{"compound": "m-HfO2", "system": "yttrium–hydrogen defect pair (Y_{Hf}–H_{i}), spin magnetic moments of 1 and 0 μB in charge states -1 and -2, respectively, metastable in charge state -2", "method": "DD-r²SCAN", "remark": "one charge is never the lowest (negative U); a lower electronic state was found; the pair isn't bound at some charges; the host also self-traps holes; such values missed their lab check", "FWHM at 0 K of the luminescence from hole capture by a centre of charge -2 [eV]": 0.49}
{"compound": "thermal ALD of Mo on Mo(111) using Mo(N(CH3)2)4 and H2O", "system": "doses: 10 Pa for 2 s then 100 Pa for 10 s, with 5 s purges", "method": "a mean-field microkinetic model on r²SCAN+rVV10//rev-vdW-DF2 (worse than guessing on published processes)", "remark": "this model missed its lab check; the model has no sink for the precursor's carbon, so any that stays limits growth; saturation is unsure, as dense layers rebuild the surface; no growth of Mo, with solid C favoured; that may be false, as this functional puts deposition too far uphill", "net Mo GPC at 100 °C [atoms/nm²]": 0.013}
{"compound": "the reaction Ir(MeCp)(cod)* → Ir(MeCp)* + cod* on Ir(211) precovered with 7.7 O per nm²", "system": "1.82 nm² cell, cod: 1,5-cyclooctadiene", "method": "harmonic transition-state theory on optB88-vdW//rev-vdW-DF2", "remark": "the same calculation in rev-vdW-DF2 missed its lab check on clean surfaces' barriers; DFT didn't follow the whole path; may be too fast, as any rise to the separated fragments isn't counted", "log10 of the reactive uptake coefficient at 300 °C, excluding site blocking by the layer": 0.0}
{"compound": "bare (110)-oriented copper surface", "system": "ordered monolayer of the amine C18H39N (R-NH2 → RNH2*, R = octadecyl)", "method": "optB88-vdW on rev-vdW-DF2 geometries", "remark": "this kind of calculation missed its lab check", "packing density with the lowest energy per molecule among 3.72, 4.46 and 5.58 [molecules/nm²]": 4.46}
{"compound": "Si(110) slab with H atoms on the remaining surface sites", "system": "band of the Si-H stretch of SiH bonded to three Si (4 modes per cell) at the reacting site after the step SnCl4(g) → SnCl3* + Cl* (at two bonded surface atoms (bare Si and bare Si)), cell area 1.3 nm²", "method": "PBEsol", "remark": "the product may have lower forms", "average length of the stretching bonds [angstrom]": 1.504}
{"compound": "OH-terminated α-cristobalite SiO2(101) with 4.9 OH nm⁻² as single silanols", "system": "reaction O-B(OMe)2* + H2O → O-B(OH)(OMe)* + MeOH (co-reactant's ligand exchange; following O-H* + B(OMe)3 → O-B(OMe)2* + MeOH; the grafted B is bonded to one O of the surface), 1.63 nm² supercell", "method": "r²SCAN+rVV10", "remark": "charges from the smooth valence density", "AIM charge of the reacting B atom in the transition structure [e]": 2.41}
{"compound": "amorphous In-Zn mixed oxide with a molar In-to-Zn ratio of 5:1", "system": "O atom (bonded to 2 In and 2 Zn; 3.13 Å from the defect) at an O vacancy holding one H (charge +1; as H on metal; the missing O was bonded to 4 In; nearest metals In at 2.0 Å, In at 2.4 Å, In at 2.4 Å, In at 2.9 Å and In at 3.4 Å)", "method": "r²SCAN", "remark": "such values missed their lab check; a learned potential made the glass", "nuclear quadrupole coupling constant C_Q of ¹⁷O [MHz]": -2.12, "EFG tensor asymmetry": 0.43}
{"compound": "bcc W (perfect crystal)", "system": "smallest cell, too small to slip, elongated along the normal to (112) at 0 K without lateral cell relaxation or shear, tensile stress counted positive", "method": "RPBE", "normal stress σ at a strain of 33.75% [GPa]": 46.6, "normal stress σ at a strain of 34.5% [GPa]": 46.6, "normal stress σ at a strain of 36% [GPa]": 46.5, "normal stress σ at a strain of 39% [GPa]": 46.1, "normal stress σ at a strain of 42% [GPa]": 45.5}
{"compound": "CoHCl···Al(CH3)2Cl product complex formed by gas-phase ligand exchange between CoCl2 and AlH(CH3)2", "system": "quartet spin state", "method": "r²SCAN-D4//ωB97X-D3(BJ)", "remark": "not checked against measurements", "H_rel (298 K, separated reactants as zero) [kJ/mol]": -166.4}
{"compound": "Be interstitial in a-TiB2", "system": "initial guess: largest voids, structure relaxed, mean across sites", "method": "PBEsol on r²SCAN geometries", "remark": "the same calculation in r2SCAN missed its lab check; a learned potential made the glass; the glass settled further at some sites; other atoms move most in some hops; single hops understate the barrier to diffusion", "lowest single-hop migration barrier [eV]": 0.81, "dissolution energy at the saddle point of the lowest-barrier hop, relative to bulk Be [eV]": 0.61}
{"compound": "2H-MoSe2", "system": "iridium substitutional on molybdenum", "method": "G0W0 from r²SCAN + r²SCAN+rVV10 relaxation energies", "remark": "spin-orbit coupling matters here, and is left out; less sure for a partly filled d or f shell; a lower state may be missing; not converged with the cell's size; not checked against measurements", "(+/0) defect level above the top of the valence band [eV]": 0.54, "(0/-) defect level above the top of the valence band [eV]": 1.10}
{"compound": "MoP", "space_group": "P-6m2", "system": "Sc migration by the vacancy mechanism, on Mo's site, paired with a vacancy of Mo", "method": "r²SCAN", "remark": "a structure wasn't relaxed in its final electronic state", "net Bader charge of the Sc atom in the transition state [e]": 1.52, "Sc magnetic moment at the saddle point [μ_B]": 0.02, "relaxation volume at the saddle point [Å^3]": 10.8, "closest Sc-P contact in the saddle-point configuration [angstrom]": 2.53, "closest Sc-Mo contact in the saddle-point configuration [angstrom]": 3.17}